r²SCAN run on Pb₃Sn₃Se₂Te₄ (Cm), neutral Pb antisite on the Te site (site 2 of 4), 36-atom simulation cell, with respect to the elemental phases (remark: doubtful) finished: defect formation energy = 1.85 eV
rVV10 run on ordered HfS₀.₂₅Se₀.₇₅Te (Pm), neutral Se antisite on the Te site (site 2 of 4), 24-atom simulation cell, with respect to the elemental phases finished: defect formation energy = -0.78 eV
BLYP run on Ni3CuAl2 (P4/mmm), neutral Ni vacancy (next to 4 Al, 4 Cu and 6 Ni), 24-atom cell, from the pure elements (remark: doubtful: it includes the strain energy of another functional's geometry) finished: defect formation energy = 0.29 eV
BEEF-vdW run on La₂Rh₄ZnGe₃ (lanthanum rhodium zinc germanide) (P4̄m2), neutral Rh antisite on the Ge site (4-fold site), 30-atom simulation cell, with respect to the elemental phases (remark: doubtful: it includes the strain energy of another functional's geometry) finished: defect formation energy = 0.88 eV
rVV10 run on TeSe2 (C2), neutral Te-on-Se antisite, 24-atom cell, Te-rich finished: defect formation energy = 0.06 eV
PBEsol run on ordered In₀.₂₅Ga₀.₇₅P₀.₅Sb₀.₅ (P4̄m2), neutral In antisite on the Ga site (next to 4 Sb), 32-atom simulation cell, with respect to the elemental phases finished: defect formation energy = 0.40 eV
r2SCAN+SOC run on ScCuIn (P63/mmc), neutral In vacancy, 36-atom cell, from the pure elements (remark: doubtful: it includes the strain energy of another functional's geometry) finished: defect formation energy = 2.26 eV
r²SCAN run on intermetallic HfPt₉Sn₂ (P4/mmm), neutral Hf antisite on the Pt site (site 2 of 4), 24-atom simulation cell, with respect to the elemental phases finished: defect formation energy = -0.88 eV
LDA run on Zr₂Ti₄MoN₇ (zirconium titanium molybdenum nitride) (P1̄), neutral vacant N site (next to 2 Mo and 4 Ti), 42-atom simulation cell, with respect to the elemental phases (remark: doubtful: it includes the strain energy of another functional's geometry) finished: defect formation energy = 2.31 eV
HSE06 run on Zr₄CN₃ (P1̄), neutral vacant Zr site (site 5 of 5), 32-atom simulation cell, with respect to the elemental phases (remark: doubtful: it includes the strain energy of another functional's geometry) finished: defect formation energy = 3.22 eV
r²SCAN run on TiSi₂NbC₄ (P3m1), neutral vacant C site (next to 3 Si and 1 Ti), 32-atom simulation cell, with respect to the elemental phases finished: defect formation energy = 2.54 eV
r2SCAN+SOC run on Hf₂Ta₂C₃N (Pmmm), neutral vacant C site (next to 4 Hf and 2 Ta), 32-atom simulation cell, with respect to the elemental phases (remark: doubtful: it includes the strain energy of another functional's geometry) finished: defect formation energy = 1.84 eV
TM run on ordered HgSe₀.₅Te₀.₅ (R3m), neutral Se self-interstitial, 32-atom simulation cell, with respect to the elemental phases (remark: doubtful: it includes the strain energy of another functional's geometry) finished: defect formation energy = 0.01 eV
BEEF-vdW run on Hf₂TiC₃ (hafnium titanium carbide) (P3̄m1), neutral vacant Hf site (site 2 of 2), 48-atom simulation cell, with respect to the elemental phases (remark: doubtful: it includes the strain energy of another functional's geometry) finished: defect formation energy = 9.42 eV
r2SCAN+SOC run on TiWB₂ (titanium tungsten boride) (Pmc2₁), neutral B self-interstitial, 32-atom simulation cell, with respect to the elemental phases finished: defect formation energy = 3.88 eV
PBEsol run on GaTaO4 (Pnc2), neutral O interstitial, 24-atom cell, from the pure elements finished: defect formation energy = 1.56 eV